Computed values

Formula  System  Functional  Remark  ¹⁷O quadrupole coupling C_Q (eQV_zz/h) [MHz]
InGaZnO4 quenched into the amorphous state at 270 K ps⁻¹  O atom (bonded to 2 Ga and 2 Zn; 3.97 Å from the defect) at an O vacancy (charge +2; the missing O was bonded to 3 In and 1 Zn; nearest metals In at 1.8 Å, Zn at 2.2 Å, In at 2.4 Å, In at 2.6 Å and Zn at 3.3 Å)  HSE06 on r2SCAN geometries  such values missed their lab check; a learned potential made the glass; includes a lasting rearrangement of the glass  -3.21